Computed values

Task: estimate the r2SCAN result for a radium-on-rubidium substitution in cubic perovskite rubidium calcium fluoride (1 in 7).
Answer: theoretical largest energy gap near the Fermi level 7.163 eV and theoretical gap between the highest occupied and lowest unoccupied levels 0.000 eV
When undoped RbCaF3 (Pm-3m) is measured, the band gap is 10.9 eV.